DFT results

Within r2SCAN, AgCuHgGeTe4 in I-4 is found to have a formation energy from the elements of -0.14 eV/atom.

Within r²SCAN+rVV10, the (0001) surface plane of O9Te4 in R-3 is found to have an ionization potential of 6.93 eV.

Within the study of doping limits (r²SCAN, against HSE06's band edges), BeGeP2 in I-42d is found to have an n-type doping limit below the CBM of -0.196 eV and an EF − EV at the p-type doping limit of -0.16 eV.

Within HSE06, on the structure from r²SCAN, monoclinic RbTaO3 in C2/m is found to have a high-frequency dielectric constant (HSE06) of 3.31.

Within DD-RSH-CAM with spin-orbit coupling, CaGeSe2 in P21/c is found to have a calculated band-gap energy of 1.45 eV.

Ge3Se2Te in P3m1 was studied in rev-vdW-DF2, where its density ρ equals 5.69 g cm⁻³ and its E_hull (compound itself excluded from the hull) equals 8 meV/atom.

Within r2SCAN, a neutral vacancy on the Cu sublattice (V_Cu) in Cu2Rb2Se4Th in C2/m (Cu-rich) is found to have a ΔEf of 0.47 eV.

Within HSE06, Mn3Na2O7 in P-1 is found to have a calculated direct gap Eg^dir of 3.52 eV, a density ρ of 3.93 g cm⁻³ and an E_hull (compound itself excluded from the hull) of -55 meV/atom.

Within r²SCAN+rVV10, CuSrTe3Y in Cmcm is found to have a K0 of 43 GPa.

The (230) surface plane of AlCuHg2Te4 in Pmn21 was studied in r²SCAN+rVV10, where its surface energy γ equals 0.32 J/m2.

Within r²SCAN+rVV10, SrLaO in C2/m is found to have a formation energy from the elements of -2.03 eV/atom.

A dilute Bi solute in Hf4ZrC5 in I4/m was studied in r2SCAN, where its bismuth heat of solution equals 6.21 eV, its ΔH_sol(Bi) at saturation equals 6.30 eV and its V(cell with one Bi solute) − V(pristine cell) equals 24.2 Å^3.

Al2CaGe2 in P-3m1 was studied in r2SCAN, where its formation energy from the elements equals -0.48 eV/atom.

Within r2SCAN, AlLiMg14O16 in Pmmm is found to have an E_form of the lowest-energy stoichiometric antisite pair of -0.34 eV.

Pd2Te2Y5 in Cmce was studied in r2SCAN (remark: the magnetic order is undecided), where its largest local moment equals 0.07 Bohr magnetons, its spontaneous magnetization equals 0.02 T and its magnitude of the spin polarisation of the Fermi-level density of states equals 2 %.

Within r2SCAN, FeSi2Ta in Pbam is found to have a largest local moment of 1.01 Bohr magnetons, a spontaneous magnetization of 0.00 T, a magnitude of the spin polarisation of the Fermi-level density of states of 0.00 % and a magnetic energy difference ΔE = E_other − EFM (lowest-energy other order) of -5 meV per magnetic atom.